Computed values

InGaZnO4 (space group P2/m), Ga on Zn's site next to a vacancy of Zn, Ga and Zn ordered in rows, charge 0, spin 1/2, about Cs symmetry, nucleus: In with 6 O at 2.13 to 2.24 Å, 2.22 Å from the atom with the most spin, mean of 2 alike | HSE (remark: this charge is never the stable one; the isotropic part lacks core polarization) | isotropic part of the ¹¹⁵In hyperfine interaction: -168 MHz | b(¹¹⁵In) (A∥ = a + 2b): 1.18 MHz
bixbyite In2O3 (space group Ia-3), Mg on In's site next to a vacancy of In, charge -1, spin 1/2, on the In site with 6 O at a mean 2.18 Å and the In site with 6 O at a mean 2.19 Å, about C1 symmetry, nucleus: In with 6 O at 2.14 to 2.42 Å, 3.28 Å from the atom with the most spin | r2SCAN on HSE06 geometries (remark: the isotropic part lacks core polarization) | isotropic part of the ¹¹⁵In hyperfine interaction: -37.9 MHz | b(¹¹⁵In) (A∥ = a + 2b): 0.64 MHz
zinc-blende indium phosphide (space group F-43m), V_In-V_P associate, charge +1, spin 1/2, about Cs symmetry, nucleus: In with 4 P at 2.52 to 2.62 Å, 6.36 Å from the atom with the most spin, mean of 2 alike | r2SCAN on HSE06 geometries (remark: the isotropic part lacks core polarization; in a test radical the isotropic part was over 25% off the all-electron value) | isotropic part of the ¹¹⁵In hyperfine interaction: 38.5 MHz | b(¹¹⁵In) (A∥ = a + 2b): 4.96 MHz